When CdSnSb2 (space group R3m, No. 160) is calculated with GGA-PBEsol, the lattice constant a is 4.623 Å and the lattice constant c is 22.30 Å. We ran PET-OMAD-S (machine-learned potential) on Sr2BrCl2I (space group P-6m2, No. 187) and found that its highest zone-centre vibration of the computed cell is 183.7 cm⁻¹. When the (11-20) face of Al2PAs (space group R3m, No. 160) (5.9 Å thin film) is calculated with GGA-PBEsol, the ionization energy is 5.47 eV. When In5Ga3Te8 (space group C2, No. 5) is calculated with r²SCAN, the lattice constant a is 12.02 Å, the lattice constant b is 7.054 Å, the lattice constant c is 12.07 Å, the density is 5.853 g/cm³, the mean distance to the nearest neighbour is 2.773 Å and the β of the conventional cell is 90.08 °.